Within r2SCAN+rVV10, C9H14ClNO6 (C2/c) is found to have a number of electrons in occupied 2p states per N atom of 3.5, an occupied N 2p band centre relative to the VBM of -6.31 eV, a number of electrons in occupied 3p states per Cl atom of 5.7 and an occupied Cl 3p band centre relative to the VBM of -0.26 eV.
Within DFT-r2SCAN, Sc3Zr2Bi3 (P63/mcm) is found to have an absolute value of the nuclear quadrupole coupling constant of zirconium of 6.17 MHz, a highest pure quadrupole resonance frequency of zirconium of 1.85 MHz, a main component V_zz of the EFG tensor at Bi of 13.4 ×10²¹ V/m², an electric field gradient asymmetry η at the bismuth nucleus of 0.70, an absolute value of the nuclear quadrupole coupling constant of bismuth of 136 MHz and a highest pure quadrupole resonance frequency of bismuth of 21.8 MHz.
Within DFT-r2SCAN, SrPdCu2Ga (Imm2) is found to have a Sr 4d contribution to N(E_F) in states per eV per Sr atom of 0.57, a Pd 4d contribution to N(E_F) in states per eV per Pd atom of 0.29, a Cu 3d contribution to N(E_F) in states per eV per Cu atom of 0.11, a Ga 4s contribution to N(E_F) in states per eV per Ga atom of 0.085 and a Ga 4p contribution to N(E_F) in states per eV per Ga atom of 0.77.
Within DFT-r2SCAN, Ca2Mg2As3 (C2/m) is found to have an energy above the convex hull of 45 meV/atom, a crystal binding energy relative to isolated atoms of 3.45 eV per atom and a mass per unit volume of 3.54 g/cm^3.